Calculated properties

According to rev-vdW-DF2, 2L α-In2Se3 (tetrahedral sides outward, AbBcA/BaCcB → AbBcA/CbAaC sliding) (1 GPa out-of-plane compression, bottom-to-top site notation, anions capitalized) (remark: not checked against measurements) has a monolayer C11^2D of 66.2 N/m and a monolayer C12^2D of 25.6 N/m.